Within PW91, CaHfO6SrTi in Pmm2 is found to have a volume of 13.3 Å³/atom.
La4N2Te3 in Pnnm was studied in MACE-MPA-0+D3(BJ) (machine-learned potential), where its lowest optical phonon at the zone centre (negative if imaginary) equals 20.48 cm⁻¹.
Within DFT-PBE, Co10Ga3La in Fmm2 is found to have a formation energy of -0.18 eV/atom.
Within DFT (LDA), Al8CuNi6Pt in Pmmm (-1% uniaxial deformation along [001]) is found to have a lattice constant a of 2.872 Å, a lattice constant b of 5.757 Å, a lattice constant c of 11.51 Å, a density of 7.214 g/cm³, a mean distance to the nearest neighbour of 2.470 Å and a shortest distance from Ni to its first shell of neighbours of 2.444 Å.